First-principles data

| compound | symmetry | case | functional | result |
|---|---|---|---|---|
| Bi2SeS2 | R-3m | (0001) surface | HSE06, as a correction to r2SCAN+rVV10 | ionisation potential at the HSE06 level 6.57 eV; electron affinity (EA) from the HSE06 hybrid functional 5.22 eV |
| Zr$_6$N$_5$ | C2/m | - | r2SCAN meta-GGA | bulk modulus K 231 GPa |
| TlGeI3 | Pnma | - | r2SCAN+rVV10 | magnetic moment 0.0 μB/atom |
| Al$_2$Zn$_3$SeS$_5$ | R3 | - | r2SCAN meta-GGA | calculated band gap 2.9 eV |
| Mg$_3$TeO$_6$ | R$\bar{3}$ | neutral missing O atom (VO), O-rich chemical potentials | r2SCAN meta-GGA | energy of formation 3.8 eV |
| Y$_4$SiTe$_3$ | Cmmm | - | HSE06 hybrid DFT | calculated band gap 0.0 eV |
| ThFe2Si2 | I4/mmm | (001) surface | r2SCAN meta-GGA | surface energy per unit area 1.8 J/m2 |
| NiTaSi | Pnma | (210) surface | RPBE | nitrogen adsorption energy calculated with the RPBE functional -1.18 eV |
| Zr4GaP | P4/mcc | (332) surface | r2SCAN+rVV10 | workfunction 4.0 eV |
| Tl2HgCl8 | C2/m | - | HSE06 hybrid DFT | calculated direct gap E$_g$^dir 2.79 eV; calculated E$_g$^SOC 2.60 eV |
| Cd$_2$Pt$_3$ | P4/m | - | r2SCAN meta-GGA | modulus of elasticity in shear 52 GPa; E 143 GPa |
| SnCa$_3$F$_2$ | Cmcm | - | the study of doping limits (r2SCAN, against HSE06's band edges) | p-type doping limit relative to the valence band maximum -0.18 eV |